Compound; System; Theory; Remark; Result
amorphous HfO2 with 6.7 OH per nm²; "surface O atom (bonded to Hf, and to Si of the adsorbate; accepting an H bond from O; 1.1 Å below the adsorbate-free surface's top heavy atom) beside reacted Si2Cl6 (split into Cl5Si2 (on O) and Cl (with no bond to the surface)), coverage 0.84 per nm²"; HSE06 ΔSCF on r²SCAN+rVV10 geometries; "its lab check passed, but had no case like this; one small patch, and a learned potential made the glass; other products may be lower"; "core-level O 1s binding energy (from the vacuum level of the adsorbate-free surface, calibrated to one measured line) 535.63 eV; core-level O 1s binding-energy shift (relative to the substrate's own line) 1.28 eV"
α-cristobalite SiO2(101) with 4.9 single silanols per nm²; "surface O atom (bonded to Si, and to Ga of the adsorbate; 0.3 Å below the adsorbate-free surface's top heavy atom) beside the adsorbed product of the step O-H* + GaMe3 → O-GaMe2* + CH4, coverage 0.61 per nm²"; r²SCAN ΔSCF on r²SCAN+rVV10 geometries; "its lab check passed, but had no case like this; the product may have lower forms"; "core-level O 1s binding energy (from the vacuum level of the adsorbate-free surface, calibrated to one measured line) 536.40 eV; core-level O 1s binding-energy shift (relative to the substrate's own line) -1.58 eV; initial-state part of the O 1s shift (relative to the substrate's own line) -1.09 eV; final-state (screening) part of the O 1s shift (relative to the substrate's own line) -0.49 eV"